[r²SCAN+rVV10] monoclinic HfZrO4(001) [ferroelectric hafnia (100)] with a Ge2Sb2Te5(0001) overlayer: work of separation = 0.349 J/m², shortest distance across = 3.15 Å, interface dipole = -0.244 eV
[r2SCAN] CdGa2SnAs4 (space group I-42m, tetragonal): formation energy = -0.30 eV/atom